{"compound": "La2Pt4InSi3", "space_group": "P-4m2", "method": "PET-MAD-S 1.6 (machine-learned potential)", "bulk modulus B0 [GPa]": 120}